Simulation summary

MgSn2P2 [R-3m] by r2SCAN+rVV10 => formation energy from the elements -0.2 eV atom⁻¹
TiTaF7 [Imma] by r2SCAN+U+rVV10 => maximum atomic magnetic moment μ_max 1.17 μB, saturation magnetization 0.16 T, magnitude of the spin polarization at the Fermi level 100 %, ferromagnetic stabilization energy relative to the lowest competing magnetic order 10 meV per magnetic atom
ReCoCu2AuGe [C2/m] by r²SCAN => formation energy from the elements 0.0 eV atom⁻¹
TiV2S7 [P-1] by HSE06+D3 => theoretical minimum vertical gap between the valence and conduction bands 0.80 eV, theoretical density 3.60 g/cm3